First-principles data

According to HSE06-D3(BJ)//r2SCAN+rVV10, the etch step (*Si)(*SiH)2Si(OH) + H2O(g) + NH3(g) → (*Si)(*SiH)Si(OH)2 + *SiH2 + NH3(g) (H2O breaking the Si-Si chain bond, with NH3 as the proton's relay) on Si(110), with one H on each top Si atom (1.25 nm² cell) (remark: its k-points omit Γ, so the gap may be too wide) has a lowest unoccupied level of the slab (after the step, with any gaseous product gone, relative to vacuum) of -2.83 eV.